According to HSE06, Cr₃Nb₃C₂N₄ (P3m1) (remark: doubtful: it includes the strain energy of another functional's geometry) has a formation energy per atom of -0.56 eV/atom.
According to RPA@r²SCAN, Cu₂BaO₃ (Cmmm) (remark: doubtful: it includes the strain energy of another functional's geometry) has a formation energy per atom of -1.42 eV/atom.
According to HSE06, AlFe₄Hf₅ (P4/mmm) (remark: doubtful: it includes the strain energy of another functional's geometry) has a formation energy per atom of 0.01 eV/atom.
According to PET-MAD-S 1.6 (machine-learned potential), Sn₃Pb₂ZnTe₅Se (Cm) has a formation energy per atom of -0.39 eV/atom.
According to r2SCAN, Pt₈MoTa (Cmmm) has a formation energy per atom of -0.31 eV/atom.
According to HSE06, In₅BeO₈ (F4̄3m) (remark: doubtful: it includes the strain energy of another functional's geometry) has a formation energy per atom of -1.56 eV/atom.
At the r²SCAN+D3(BJ) level, VClBr3 (Pmn21) shows a formation energy per atom of -1.20 eV/atom.
According to PBEsol, LuCuSb2 (P4/nmm) has a formation energy per atom of -0.54 eV/atom.
At the r2SCAN level, ScYCs₂Te₄ (P3̄m1) shows a formation energy per atom of -1.57 eV/atom.
At the HSE06 level, ReSnTe₄ (C2/m) (remark: doubtful: it includes the strain energy of another functional's geometry) shows a formation energy per atom of 0.00 eV/atom.
At the HSE06 level, TiHf₂GeO₈ (Cmmm) (remark: doubtful: it includes the strain energy of another functional's geometry) shows a formation energy per atom of -3.04 eV/atom.
According to r2SCAN, AlCrMo₄N₂ (P6̄m2) has a formation energy per atom of -0.04 eV/atom.
At the AM05 level, Zn₂CuBa (Cmcm) shows a formation energy per atom of -0.13 eV/atom.
At the PET-OMat-S (machine-learned potential) level, GaFe₃C₂ (P6₃/mmc) shows a formation energy per atom of 0.10 eV/atom.
According to HSE06, BaCrSe3 (Pm-3m) (remark: not the ground state; doubtful: it includes the strain energy of another functional's geometry) has a formation energy per atom of -1.10 eV/atom.
At the r2SCAN level, AgLi₂NaI₄ (Ama2) shows a formation energy per atom of -1.24 eV/atom.